DFT results

| Formula | System | Theory | Remark | Result |
|---|---|---|---|---|
| reduced-density amorphous InGaZnO₄ (ρ = 5.24 g cm⁻³) | Zn atom (bonded to 4 O; 3.61 Å from the defect) at an O vacancy (charge 0; the missing O was bonded to 2 Ga and 1 Zn; nearest metals Ga at 1.7 Å, Ga at 1.8 Å, Zn at 1.9 Å, Zn at 2.9 Å and Zn at 3.6 Å) | r2SCAN | such values missed their lab check; a learned potential made the glass; the sign means little, as η is near 1 | quadrupole coupling C_Q of ⁶⁷Zn 14.2 MHz; field-gradient asymmetry η 0.93 |
| amorphous oxide with a metal composition of In:Ga:Zn = 1:3:6 | Zn atom (bonded to 4 O; 3.44 Å from the defect) at an O vacancy (charge +2; the missing O was bonded to 1 Ga and 3 Zn; nearest metals Zn at 1.9 Å, Zn at 2.4 Å, Ga at 2.8 Å, Zn at 3.0 Å and Zn at 3.1 Å) | LAK on r2SCAN geometries | such values missed their lab check; a learned potential made the glass | quadrupole coupling C_Q of ⁶⁷Zn 18.0 MHz |
| amorphous In-Zn-O with In:Zn = 1:1 | Zn atom (bonded to 4 O at 1.90 to 2.19 Å), non-defective cell, melt-quench realization 2 | HSE06 on r2SCAN geometries | such values missed their lab check; a learned potential made the glass; the sign means little, as η is near 1 | quadrupole coupling C_Q of ⁶⁷Zn 31.2 MHz |
| amorphous oxide with a metal composition of In:Ga:Zn = 1:1:4 | Zn atom (bonded to 4 O; 3.62 Å from the defect) at an O vacancy holding one H (charge +1; as H on metal; the missing O was bonded to 4 Zn; nearest metals Zn at 2.0 Å, Zn at 2.0 Å, Zn at 2.0 Å, Zn at 3.0 Å and Zn at 3.4 Å) | HSE06 on r2SCAN geometries | such values missed their lab check; a learned potential made the glass | quadrupole coupling C_Q of ⁶⁷Zn -18.8 MHz |
| amorphous In-Zn-O with In:Zn = 1:5 | Zn atom (bonded to 4 O at 1.88 to 2.08 Å) (the higher in coupling of 2 such), non-defective cell, melt-quench realization 1 | r2SCAN | such values missed their lab check; a learned potential made the glass | quadrupole coupling C_Q of ⁶⁷Zn -29.0 MHz; field-gradient asymmetry η 0.44 |
| amorphous In-Ga-Zn oxide (In:Ga:Zn = 1:3:2) | Zn atom (bonded to 4 O; 3.85 Å from the defect) at an O vacancy (charge +2; the missing O was bonded to 1 In, 1 Ga and 1 Zn; nearest metals Zn at 2.4 Å, In at 2.5 Å, Ga at 2.8 Å, Zn at 3.1 Å and Zn at 3.3 Å) | LAK on r2SCAN geometries | such values missed their lab check; a learned potential made the glass; the sign means little, as η is near 1 | quadrupole coupling C_Q of ⁶⁷Zn -23.6 MHz |
| amorphous oxide with a metal composition of In:Ga:Zn = 3:1:2 | Zn atom (bonded to 4 O at 1.89 to 2.09 Å), non-defective cell, melt-quench realization 1 | r2SCAN with semicore states | such values missed their lab check; a learned potential made the glass | quadrupole coupling C_Q of ⁶⁷Zn 29.5 MHz |